DFT results

Task: estimate the r2SCAN result for a nearest-neighbor B_Si–B_Si pair in 4H-silicon carbide (4H polytype, charge 0, on the Si site with 4 C at 1.89 to 1.90 Å, atom: B with 4 C at 1.60 to 1.98 Å, part of the defect).
Answer: ground-state q_Bader(B) 1.71 e

Q: What does r2SCAN on r2SCAN+rVV10 geometries give for a B atom (in BCl2; bonded to 2 Cl, and to C of the surface) of reacted BCl3 (split into CH3BCl2 (with CH3 from the slab, with no bond to the surface) and Cl (on Si)) on (101)-oriented α-cristobalite SiO2 with surface concentrations of 2.4 × 10¹⁴ OSi(CH3)3/cm² and 2.4 × 10¹⁴ OH/cm² (surface coverage 0.61 nm⁻²) (remark: one of several forms of this termination; other products may be lower; less sure, as electrons probably drifted into a level that the hole pulls down)?
A: The Bader charge on B in the core-hole state, including the charge of the hole is 0.45 e and the screening electrons gained by the adsorbate with the core hole (Bader count, which overstates charge transfer) is 1.09.

Q: What does r2SCAN give for C on N's site next to a vacancy of B in BN (F-43m) (charge -2, atom: B with 1 C at 1.55 Å and 3 N at 1.55 to 1.61 Å, 1.6 Å from the defect)?
A: The ground-state q_Bader(B) is 2.12 e and the change in B Bader charge relative to the perfect crystal is -0.07 e.